Crystal, Symmetry, System, Functional, Remark, Result
FeCo3, #15, -, AM05, doubtful: it includes the strain energy of another functional's geometry, ΔE_f 0.0 eV/atom
TiSnSe4, #164, "neutral vacant tin site (VSn), supercell of 24 atoms", PBE+D3(BJ), -, density of states within about 0.4 eV of the Fermi energy 0.591 states/eV per atom